According to r²SCAN+rVV10, KInGe4Se10 in I-4 has an E$_{form}$ of -0.5 eV/atom.
At the r2SCAN level, CdGeN$_{2}$ (cadmium germanium nitride) in I$\bar{4}$2d, #122 shows an E$_{form}$ of -0.1 eV/atom.
At the r²SCAN+rVV10 level, PbCa$_{3}$Sr$_{4}$S$_{8}$ in R$\bar{3}$m, #166 shows an E$_{form}$ of -2.2 eV/atom.
According to r2SCAN, Al$_{2}$PdFe$_{2}$B$_{2}$ in Cmmm, #65 has an E$_{form}$ of -0.5 eV/atom.
When WO3 (monoclinic, P21/c) is measured, the formation enthalpy is -842.7 kJ/mol, or -2.184 eV/atom (298 K). At the r2SCAN level, WO3 in P6cc shows an E$_{form}$ of -2.3 eV/atom.
At the r²SCAN+rVV10 level, Na2Sr2Th3N6 in R-3m shows an E$_{form}$ of -1.3 eV/atom.
According to r2SCAN, Zr3NiSi3 in Cmcm has an E$_{form}$ of -1.0 eV/atom.
At the r²SCAN+rVV10 level, Cd3Te2Br2 in P42/nmc shows an E$_{form}$ of -0.7 eV/atom.
At the HSE06 level, Be3SeS2 in Cc shows an E$_{form}$ of -1.1 eV/atom.
According to r2SCAN, LiSrCaMg2ScN4 in P21/m has an E$_{form}$ of -1.1 eV/atom.
At the r2SCAN level, Be$_{3}$Hg$_{4}$Cu$_{9}$Ge$_{4}$Te$_{20}$ in I$\bar{4}$, #82 shows an E$_{form}$ of -0.2 eV/atom.
According to r2SCAN, Mn$_{2}$GeO$_{6}$ in Pbcn, #60 has an E$_{form}$ of -1.9 eV/atom.